Calculated properties

Calculations on the band of the bend of SH bonded to Mo (one mode per cell) at the reacting site after the step O-MoOCl3* + H2S → O-MoOCl2(SH)* + HCl (earlier: MoOCl4 binds at O-H and loses Cl as HCl) on α-cristobalite SiO2(101) with 4.9 single silanols per nm² (1.6 nm² cell) with rev-vdW-DF2 (remark: such values missed their lab check in r2SCAN+rVV10; the product may have lower forms; less sure, as it couples to atoms that were held) yield a harmonic normal-mode frequency of 738 1/cm.